DFT results

1. Li4CuCl5 (space group No. 12): PBEsol computed band-gap energy 2.65 eV
2. rhombohedral PZO (space group No. 160): vdW-DF-cx computed band-gap energy 3.03 eV
3. CdSnF6 (space group R-3): r2SCAN0 computed band-gap energy 7.63 eV
4. HgCoSe2 (space group No. 122): HSE06 computed band-gap energy 1.78 eV
5. Rb3Mg2F7 (space group No. 139): PBE0 computed band-gap energy 9.46 eV
6. Ni2Be9Si (space group No. 160), no spin: r2SCAN computed band-gap energy 0.00 eV
7. RbYbBr3 (space group No. 62): PBE computed band-gap energy 0.47 eV
8. Tb4Nb2O11 (space group No. 8): PBE (remark: 4f levels left out) computed band-gap energy 3.36 eV